{"compound": "BeSi3As2(1 1 4) slab", "space_group": "I-4m2", "method": "r2SCAN", "surface formation energy [J m-2]": 1.23}
{"compound": "MnCo2As(1 1 0) slab", "space_group": "Fm-3m", "method": "r2SCAN", "WF [eV]": 4.44}
{"compound": "Y4NiRh3BiTe3", "space_group": "R3m", "method": "r2SCAN+rVV10", "mean atomic volume [Å³/atom]": 22.5}
{"compound": "CuAu2TaTe4", "space_group": "P42/n", "method": "HSE06", "calculated Eg (direct) [eV]": 1.55}
{"compound": "LiGa6Si", "space_group": "R-3m", "system": "temperature: 300", "method": "r2SCAN+rVV10", "κph ∥ c (300 K, BTE, r2SCAN) [W/(m K)]": 3.52}
{"compound": "LiMnAlF6", "space_group": "P321", "system": "temperature: 300", "method": "Boltzmann equation in PET-OMat, on a structure that the potential relaxed and DFT didn't", "mean ratio of phonon linewidth to phonon frequency at 300 K from the Boltzmann equation with MLIP force constants [%]": 3.92, "relative coherence contribution to the lattice thermal conductivity at 300 K (BTE, machine-learned potential) [%]": 24.49, "MLIP-BTE ratio of four-phonon to total scattering for heat-conducting modes at T = 300 K [%]": 7.1, "phonon mean free path at 50% cumulative lattice thermal conductivity at 300 K (BTE, machine-learning potential) [nm]": 16.7}
{"compound": "Ca3InTe4", "space_group": "Pm-3m", "method": "r2SCAN", "ρ_calc [g cm⁻³]": 4.82, "ΔE vs. competing phases [meV/atom]": 47, "E_coh [eV atom⁻¹]": 3.73, "density of states at the Fermi level [per eV per atom]": 0.17}
{"compound": "Ba2PrAsS2", "space_group": "I4/mmm", "method": "r2SCAN+rVV10 with independent particles and HSE06's gap, where absorption reaches 1 per μm", "remark": "by direct transitions alone, 0.06 eV above the indirect gap", "photon energy at which the absorption coefficient reaches 1 μm⁻¹ [eV]": 0.56}
{"compound": "Mg4Cu20CdZn15", "space_group": "R-3m", "method": "r2SCAN", "magnetic moment per atom [μ_B/atom]": 0.00}
{"compound": "Sc2Ru3In(10-11) slab", "space_group": "P-3m1", "method": "r2SCAN", "WF [eV]": 3.82}
{"compound": "zinc-blende BP", "space_group": "F-43m", "method": "DD-r2SCANH", "minimum direct energy gap less the fundamental gap with the dielectric-dependent hybrid DD-r²SCANH [eV]": 2.27}
{"compound": "SrCaPbSe3", "space_group": "I4mm", "method": "r2SCAN+rVV10", "formation enthalpy [eV atom⁻¹]": -1.78}
{"compound": "KSr3Ti2Ta2O12", "space_group": "R-3m", "method": "r2SCAN", "formation enthalpy [eV atom⁻¹]": -3.28}
{"compound": "ordered AlSb0.5As0.5", "space_group": "I-42d", "method": "r2SCAN+rVV10", "mean atomic volume [Å³/atom]": 25.8}
{"compound": "MgGa4Se7(1 4 1) slab", "space_group": "Imm2", "method": "r2SCAN", "surface formation energy [J m-2]": 0.41}
{"compound": "CdSnP2", "space_group": "P-4m2", "method": "r2SCAN+rVV10", "ρ_calc [g cm⁻³]": 4.84, "ΔE vs. competing phases [meV/atom]": 23, "E_coh [eV atom⁻¹]": 3.11, "lab value": "CdSnP2 (chalcopyrite, I-42d): density = 4.853 g/cm³ (X-ray)"}
{"compound": "Th2Te5", "space_group": "C2/m", "method": "r2SCAN+D4", "magnetic moment per atom [μ_B/atom]": 0.00}
{"compound": "Tm5Pb3Ge", "space_group": "C2/m", "method": "r2SCAN", "r2SCAN logarithmically averaged phonon energy ħω_log [meV]": 9.4, "product λ⟨ω²⟩ of EPC constant and mean square phonon frequency [meV²]": 39}
{"compound": "RaFe2As2", "space_group": "I4/mmm", "method": "r2SCAN", "formation enthalpy [eV atom⁻¹]": -0.62}
{"compound": "Be2GeS4", "space_group": "I-4", "method": "r2SCAN+rVV10", "formation enthalpy [eV atom⁻¹]": -0.84}
{"compound": "Ni7Zn", "space_group": "Fm-3m", "method": "r2SCAN", "formation enthalpy [eV atom⁻¹]": -0.05}
{"compound": "Mn4B6O13", "space_group": "I-43m", "method": "r2SCAN+U", "mean atomic volume [Å³/atom]": 9.6}
{"compound": "MgZn3Se4", "space_group": "I-42m", "system": "(001) surface", "method": "r2SCAN+rVV10", "surface formation energy [J m-2]": 0.69}
{"compound": "Si2ON2(1 0 0) slab", "space_group": "Aea2", "method": "r2SCAN", "surface formation energy [J m-2]": 2.35}
{"compound": "CsSn3BiSb2", "space_group": "Pnma", "system": "temperature: 300", "method": "r2SCAN", "κph ∥ c (300 K, BTE, r2SCAN) [W/(m K)]": 0.19}
{"compound": "NaGeTaO5", "space_group": "C2/c", "method": "r2SCAN+rVV10", "magnetic moment per atom [μ_B/atom]": 0.00}
{"compound": "half-Heusler HfIrSb", "method": "r2SCAN", "formation enthalpy [eV atom⁻¹]": -1.04}
{"compound": "Bi2Ti2O7", "space_group": "P3_1", "method": "r2SCANh", "total (electronic + ionic) dielectric constant": 98.9, "lab value": "Bi2Ti2O7 (Fd-3m): static permittivity = 104"}
{"compound": "ordered In0.5Al0.5Se", "space_group": "I4/mcm", "method": "r2SCAN+rVV10", "ρ_calc [g cm⁻³]": 4.91, "ΔE vs. competing phases [meV/atom]": 50, "E_coh [eV atom⁻¹]": 3.73, "density of states at the Fermi level [per eV per atom]": 0.02}
{"compound": "SrBi2O6", "space_group": "P-31m", "method": "r2SCANh", "calculated electronic band gap [eV]": 2.67, "lab value": "optical gap = 2.0 eV (diffuse reflectance)"}
{"compound": "Te2O5", "space_group": "P2_1/c", "method": "Boltzmann equation in the hybrid HSE06", "wave-like tunneling fraction of κL at 300 K from the Boltzmann transport equation with HSE06 [%]": 6.18, "κL,max/κL,min (HSE06, 300 K)": 4, "κL along the lowest-κL direction (HSE06, 300 K) [W/(m K)]": 1.93, "mean relative phonon linewidth at 300 K (HSE06) [%]": 1.5, "average lattice thermal conductivity at 300 K from the Boltzmann transport equation (HSE06) [W/(m K)]": 5.24}
{"compound": "Ca2NiN2", "space_group": "I4/mmm", "method": "r2SCAN", "maximum on-site magnetic moment [μ_B]": 1.09, "volume magnetization μ0M [T]": 0.00, "min(E_non-FM) − EFM [meV per magnetic atom]": -61}